Computed values

CaCuY2 (110) [P4/mmm, tetragonal], 4.9 Å thick film by HSE06 -> work function 2.94 eV
CoLa3 (001) [Pnma, orthorhombic], 16.2 Å thick film by PBEsol -> γ_surf 1.02 J m-2
Rb2KAt3 [P-3m1], neutral At vacancy (next to 3 K and 3 Rb), 24-atom cell, from the pure elements by LDA (remark: doubtful: it includes the strain energy of another functional's geometry) -> formation energy 3.41 eV
Ti2TaAl9 [P-1], Cd substituting for Al (site 3 of 4), 1 in 18 by PBEsol -> energy of substitution 1.26 eV
Ti5MoC6 [C2/m] by MS-B86bl -> average DOS within approximately ±0.4 eV of the Fermi level 0.275 states/eV per atom
HfNiRu5Zn [Amm2, orthorhombic] by MACE-MPA-0 (machine-learned potential) -> transverse acoustic velocity vT in polycrystalline form 2.212 km s⁻¹, Debye temperature (elastic) 304.4 K
Mo2Zr Laves phase by rVV10 -> average DOS within approximately ±0.4 eV of the Fermi level 0.640 states/eV per atom
Al2Mg2Se3Te2 [P-3m1, trigonal], 2D sheet, layer number N = 1 by r²SCAN+D4 -> ionization potential (IP) 5.36 eV
Cu2O6Pb3Sr [C2, monoclinic] by HSE06 (remark: doubtful) -> largest atomic spin magnetic moment 0.597 μB
zinc silicon nitride (ZnSiN2) [R3m, rhombohedral], neutral Zn self-interstitial, 28 atoms per supercell by LDA -> calculated widest band gap in the vicinity of the Fermi level 1.626 eV, calculated energy of the lowest unoccupied state relative to the highest occupied state 1.626 eV
Zr4CN3 [P4/mmm], (110) surface, 11.5 Å film by HSE06 -> calculated band gap 0.00 eV
AlAuNiZr [P-6m2, hexagonal], neutral antisite Au on the Al sublattice, 32-atom cell, μi = μi(pure element) by HSE06 (remark: doubtful: it includes the strain energy of another functional's geometry) -> formation energy 1.30 eV
RbCl2F [Cm], (010) surface, 6.9 Å film by HISS (remark: doubtful: it includes the strain energy of another functional's geometry) -> γ_surf 0.12 J m-2
Hf2ZrTaS8 [C2/m], sheet, 1 layer by rVV10 -> average DOS within approximately ±0.2 eV of the Fermi level 0.411 states/eV per atom
GaMg14Sn [Amm2, orthorhombic], neutral antisite Ga on the Mg sublattice (site 2 of 7), 32 atoms per supercell by r2SCAN -> average DOS within approximately ±0.4 eV of the Fermi level 0.369 states/eV per atom
Al3PdTa2 (10-10) [P63/mmc, hexagonal], 4.5 Å thick film by r2SCAN -> γ_surf 2.32 J m-2